[r²SCAN] trigonal AlSi3C3N (space group #156), (10-12) face (remark: may be polar): specific surface energy = 3.36 J/m²
[r²SCAN] hexagonal Ni4Li5N4 (space group #187), (11-20) face, non-spin-polarized: specific surface energy = 0.29 J/m²
[r²SCAN] tetragonal AuPd2Fe (space group #123), (221) face: specific surface energy = 1.64 J/m²
[r²SCAN] calcium ferrite-type CaAl2O4 (space group #62), (110) face: specific surface energy = 1.70 J/m²
[r²SCAN] MnSi (space group P4/mmm), (111) surface: specific surface energy = 1.33 J/m²
[r²SCAN] Cd4O3Te (space group P-43m), (331) surface: specific surface energy = 0.38 J/m²
[r²SCAN] hexagonal AlFeMn (space group #194), (11-23) face (remark: perhaps lowered by a distortion): specific surface energy = 1.94 J/m²
[r²SCAN] SrSiAs2 (space group I-42d), (102) surface: specific surface energy = 0.65 J/m²
[r²SCAN] monoclinic NbFeCaSrO6 (space group #9), (112) face: specific surface energy = 1.18 J/m²
[r²SCAN] rhombohedral IrFe3O6 (space group #148), (3-1-21) face (remark: may be polar): specific surface energy = 1.31 J/m²
[r²SCAN] monoclinic dicalcium silicate (space group #7), (10-2) face: specific surface energy = 0.03 J/m²
[r²SCAN] rhombohedral WBeN2 (space group #160), (11-20) face: specific surface energy = 3.14 J/m²
[r²SCAN] rhombohedral Ni3FeGe4 (space group #146), (10-11) face: specific surface energy = 0.77 J/m²
[r²SCAN] tetragonal Pd5IrZr2 (space group #123), (113) face: specific surface energy = 2.12 J/m²
[r²SCAN] Li4AsN3 (space group Ibca), (010) surface (remark: may be polar): specific surface energy = 1.74 J/m²
[r2SCAN+rVV10] orthorhombic TlRb2CsAt4 (space group #25), (112) face (remark: perhaps lowered by a distortion): specific surface energy = 0.19 J/m²
[r²SCAN] monoclinic Ba2Sb2Te5 (space group #14), (001) face: specific surface energy = 0.25 J/m²
[r²SCAN] tetragonal Sn4Pd3Fe2Ti4 (space group #137), (101) face: specific surface energy = 1.63 J/m²
[r²SCAN] MnIr3 (space group R-3m), (10-14) surface: specific surface energy = 2.25 J/m²
[r2SCAN+rVV10] orthorhombic SnLi2Te3 (space group #36), (010) face: specific surface energy = 0.32 J/m²
[r²SCAN] orthorhombic AlCo4La (space group #65), (110) face: specific surface energy = 1.58 J/m²
[r2SCAN+rVV10] orthorhombic CdHgO2 (space group #51), (111) face: specific surface energy = 0.91 J/m²
[r2SCAN+rVV10] tetragonal Bi3CoSr8N3 (space group #123), (100) face: specific surface energy = 0.81 J/m²
[r²SCAN] high-temperature hexagonal barium aluminate, (0001) face: specific surface energy = 1.25 J/m²